At the the bands' velocities (r2SCAN, with PBEsol's spin-orbit correction) level, W3Mo (Fm-3m) shows an unscreened plasma frequency (r2SCAN, spin-orbit corrected where applicable) of 6.55 eV. According to HSE06, BeRh2O4 (Pnma) has a calculated bandgap of 2.85 eV. According to r2SCAN+rVV10 with independent particles and HSE06's gap, at long wavelengths, Cu3TaTeSe2S (Cm) has an independent-particle birefringence Δn in the long-wavelength limit of 0.110 and an independent-particle refractive index in the long-wavelength limit of 2.73. At the HSE06 level, Cu2MgSiTe4 (I-42m) shows a calculated direct band gap of 1.62 eV and a calculated E_gap with SO coupling of 1.34 eV. At the r2SCAN level, Zr4Cd2O (C2/m) shows a spectral bandwidth of optical hyperbolicity of 0.00 eV, a chroma of 4, a CIE L* of 76.9, a CIE a* of 1, a CIE 1976 colour parameter b* of 4 and a smallest principal plasma frequency ħω_p of 2.01 eV. According to r2SCAN+rVV10, Mo3Se3Br (R-3) has a cell volume per atom of 22.1 A^3/atom. According to r2SCAN, Mo9Se11 (P63/m) has a bulk modulus B of 36 GPa. According to r2SCAN+rVV10, Th5CoSb3 (P6_3/mcm) (remark: the magnetic order is undecided) has a maximum local magnetic moment of 0.71 μ_B, a net magnetization of 0.00 T, an absolute DOS spin polarization at EF of 0.00 % and an energy change from FM to the most stable non-FM ordering of -3 meV per magnetic atom.